We ran HSE06-D3(BJ)//r²SCAN+rVV10 on the reaction Ru(dmbd)(CO)3 → C9H9O3Ru* + H* (by C-H scission; Ru(dmbd)(CO)3 = tricarbonyl(2,3-dimethylbutadiene)ruthenium) on amorphous MoO3 with an OH density of 4.1 nm⁻², as a model of native Mo oxide (1.46 nm² cell) (remark: r2SCAN+rVV10 missed its lab check on barriers; from a constrained structure, not a true saddle; one patch of a glass that a learned potential made) and found that its apparent activation energy relative to the separated reactants is 0.45 eV.

When the reaction MoO2Cl2 → MoO2Cl* + Cl* at a full inhibitor layer of butyltrihydroxysilane (bound by Si(nBu)(OH)3 → SiC4H11O3* + ½ H2; 5.6 per nm²) on bare TiN(100) (1.78 nm² cell) is calculated with rev-vdW-DF2//r²SCAN+rVV10 (remark: not checked against measurements; from a constrained structure, not a true saddle; its electronic state is in doubt), the apparent activation energy relative to the separated reactants is 5.46 eV, the ETS − EIS, with the adsorbed state as initial state (IS) is 5.78 eV and the ΔE‡ shift of the TS level by the inhibitor (inhibited − uninhibited, best site on each) is 8.71 eV.

When the reaction O-H* + Ru(EtCp)(dmpd) → O-Ru(EtCp)* + Hdmpd (Ru(EtCp)(dmpd) = (2,4-dimethylpentadienyl)(ethylcyclopentadienyl)ruthenium) at a full inhibitor layer of trimethoxy(propyl)silane (bound by Si(nPr)(OMe)3 + H* → SiC5H13O2* + CH4O; 2.8 per nm²), less one molecule per cell, on a-SiO2 slab with 4.1 surface OH per nm² (1.45 nm² cell) is calculated with rev-vdW-DF2//r²SCAN+rVV10 (remark: not checked against measurements; one patch of a glass that a learned potential made; the slab has a lower form), the apparent activation energy relative to the separated reactants is 0.32 eV, the ETS − EIS, with the adsorbed state as initial state (IS) is 1.14 eV, the ΔE‡ shift of the TS level by the inhibitor (inhibited − uninhibited, best site on each) is 0.82 eV, the reaction energy from the separated reactants to the adsorbed products is 0.21 eV and the energy of the separated products relative to the separated reactants is 1.63 eV.

We ran r²SCAN+rVV10 on the reaction O-H* + MoOF4 → O-MoOF3* + HF at a full inhibitor layer of bis(dimethylamino)dimethylsilane (bound by SiMe2(NMe2)2 + H* → SiC4H12N* + C2H7N; 1.8 per nm²) on a-Al2O3 slab with 7.2 surface OH per nm² (1.11 nm² cell) (remark: not checked against measurements; a higher saddle may lie on the way; one patch of a glass that a learned potential made; the slab has a lower form) and found that its apparent activation energy relative to the separated reactants is -0.96 eV, its ETS − EIS, with the adsorbed state as initial state (IS) is 0.47 eV and its ΔE‡ shift of the TS level by the inhibitor (inhibited − uninhibited, best site on each) is 0.36 eV.

When the reaction Ta(NMe2)5 → C10H29N5Ta* + H* (by C-H scission; Ta(NMe2)5 = pentakis(dimethylamido)tantalum) at a full inhibitor layer of bis(dimethylamino)dimethylsilane (bound by SiMe2(NMe2)2 → SiC6H17N2* + ½ H2; 1.9 per nm²), less one molecule per cell, on Ru(0001) (clean surface) (1.57 nm² cell) is calculated with rev-vdW-DF2//r²SCAN+rVV10 (remark: not checked against measurements), the apparent activation energy relative to the separated reactants is -0.50 eV, the ETS − EIS, with the adsorbed state as initial state (IS) is 0.54 eV, the ΔE‡ shift of the TS level by the inhibitor (inhibited − uninhibited, best site on each) is 0.96 eV and the reaction energy from the separated reactants to the adsorbed products is -1.05 eV.

We ran rev-vdW-DF2//r²SCAN+rVV10 on the reaction Mo(NMe2)4 → C8H23MoN4* + H* (by C-H scission; Mo(NMe2)4 = tetrakis(dimethylamido)molybdenum) on Mo(110) (clean surface) (1.12 nm² cell) (remark: r2SCAN+rVV10 missed its lab check on barriers; other bonds change too) and found that its apparent activation energy relative to the separated reactants is -3.54 eV.

We ran rev-vdW-DF2//r²SCAN+rVV10 on the reaction [C8H17S]* + Hf(NMe2)4 → NMe2* + [C8H17S]Hf(NMe2)3 (Hf(NMe2)4 = tetrakis(dimethylamido)hafnium) at a full inhibitor layer of 1-octanethiol (bound by OctSH → C8H17S* + ½ H2; 6.1 per nm²), less one molecule per cell, on Cu(111) (clean surface) (1.48 nm² cell) (remark: not checked against measurements; from a constrained structure, not a true saddle) and found that its apparent activation energy relative to the separated reactants is 5.60 eV and its ETS − EIS, with the adsorbed state as initial state (IS) is 6.14 eV.

We ran r²SCAN+rVV10 on the reaction MoCl5 → MoCl4* + Cl* on disordered RuO2 layer on Ru(0001), with 3.8 OH per nm² (a model of ruthenium's native oxide) (1.57 nm² cell) (remark: this method missed its lab check on barriers; a lower path may exist; one patch of a glass that a learned potential made; other bonds change too) and found that its apparent activation energy relative to the separated reactants is -2.25 eV.

We ran PBE0-D3(BJ) on r²SCAN+rVV10 geometries on the reaction Si-O + NH3 → Si-NH2 + H-O of one molecule with one Si-O bond in H-containing amorphous SiOCN (11 at.% H, simulated as Si40O40N18C10H14) (at one 1.65 Å bond picked for a low transition state and for a low product, with the attacked Si bonded to 2 O and 2 N, and the leaving O to 2 Si at an angle of 134° to the bond) (remark: barely checked against measurements; the glass is a bond-switching model; probably about 0.2 eV too low, to judge by coupled cluster on molecules) and found that its transition-state energy relative to the gas-phase molecule and pristine glass is 0.33 eV and its Ea (from the molecule's lowest state next to the bond) is 0.98 eV.

We ran rev-vdW-DF2//r²SCAN+rVV10 on the reaction [I]* + HfCp(NMe2)3 → NMe2* + [I]Hf(C5H5)(NMe2)2 (HfCp(NMe2)3 = (cyclopentadienyl)tris(dimethylamido)hafnium) at a full inhibitor layer of iodoethane (bound by EtI → C2H5* + I*; 1.7 per nm²), less one molecule per cell, on a-HfO2 slab with 6.7 surface OH per nm² (1.19 nm² cell) (remark: not checked against measurements; one patch of a glass that a learned potential made) and found that its apparent activation energy relative to the separated reactants is 0.45 eV and its ETS − EIS, with the adsorbed state as initial state (IS) is 1.58 eV.

We ran rev-vdW-DF2//r²SCAN+rVV10 on the reaction [C2H3O2]* + WCl5 → Cl* + [C2H3O2]WCl4 at a full inhibitor layer of acetic acid (bound by AcOH + NH2* → C2H3O2* + NH3; 4.3 per nm²) on amorphous Si3N4 with 4.3 NH2 and 4.3 NH per nm² (1.16 nm² cell) (remark: not checked against measurements; its edge-sharing tetrahedra may be unusually reactive; one patch of a glass that a learned potential made; the slab has a lower form) and found that its apparent activation energy relative to the separated reactants is 0.32 eV, its ETS − EIS, with the adsorbed state as initial state (IS) is 1.22 eV and its energy of the separated products relative to the separated reactants is -0.14 eV.

We ran r²SCAN+rVV10 on the reaction [C5H4N]* + Ru(tmm)(CO)3 → [C5H4N]Ru(tmm)(CO)2* + CO (Ru(tmm)(CO)3 = tricarbonyl(trimethylenemethane)ruthenium) at a full inhibitor layer of pyridine (bound by pyridine → C5H4N* + H*; 3.8 per nm²) on bare C54-TiSi2(001) (1.57 nm² cell) (remark: not checked against measurements; from a constrained structure, not a true saddle; the slab has a lower form) and found that its apparent activation energy relative to the separated reactants is 3.63 eV and its ETS − EIS, with the adsorbed state as initial state (IS) is 4.32 eV.

We ran r²SCAN+rVV10 on the reaction HfCp2Cl2 → Hf(C5H5)2Cl* + Cl* (HfCp2Cl2 = dichlorobis(cyclopentadienyl)hafnium) on hydroxylated ZrO2(-111) in the monoclinic phase, with 4.5 bridging OH/nm² (1.33 nm² cell) (remark: this method missed its lab check on barriers) and found that its apparent activation energy relative to the separated reactants is -1.51 eV.

We ran PBE0-D3(BJ) on r²SCAN+rVV10 geometries on the reaction Si-O + HF → Si-F + H-O of one molecule with one Si-O bond in organosilicate glass (SiCOH) with one methyl group to each Si (modelled as Si22C22O33H66) (at one 1.64 Å bond picked for a low transition state, with the attacked Si bonded to 2 O and 2 C, and the leaving O to 2 Si at an angle of 137° to the bond) (remark: barely checked against measurements; the glass is a bond-switching model; probably about 0.2 eV too low, to judge by coupled cluster on molecules; the highest of 2 saddles) and found that its transition-state energy relative to the gas-phase molecule and pristine glass is 0.73 eV and its Ea (from the molecule's lowest state next to the bond) is 1.15 eV.

When the reaction Si-N + H2 → Si-H + H-N of one molecule with one Si-N bond in H-containing amorphous SiBCN (8 at.% H, simulated as Si28B24N54C8H10) (at one 1.9 Å bond picked for a low product, with the attacked Si bonded to 3 N and 1 C, and the leaving N to 1 B and 2 Si at angles of 103° and 154° to the bond) is calculated with PBE0-D3(BJ) on r²SCAN+rVV10 geometries (remark: barely checked against measurements; the glass is a bond-switching model; other bonds change too; this glass's gap and easiest reactions may be those of defects; probably about 0.2 eV too low, to judge by coupled cluster on molecules), the transition-state energy relative to the gas-phase molecule and pristine glass is 1.46 eV and the Ea (from the molecule's lowest state next to the bond) is 0.14 eV.

We ran PBE0-D3(BJ) on r²SCAN+rVV10 geometries on the reaction Si-O + H2O → Si-OH + H-O of one molecule with one Si-O bond in amorphous carbon-doped silicon oxide (SiCOH) with a methyl/Si molar ratio of two thirds (represented by Si27C18O45H54) (at one 1.64 Å bond picked for a low product, with the attacked Si bonded to 3 O and 1 C, and the leaving O to 2 Si at an angle of 140° to the bond) (remark: barely checked against measurements; the glass is a bond-switching model; probably about 0.2 eV too low, to judge by coupled cluster on molecules) and found that its transition-state energy relative to the gas-phase molecule and pristine glass is 1.38 eV and its Ea (from the molecule's lowest state next to the bond) is 1.72 eV.